First-principles data

Task: estimate the HSE06@PBE result for InHF₂ (P4/mmm) (+3% (001) biaxial strain).
Answer: calculated smallest direct gap 3.458 eV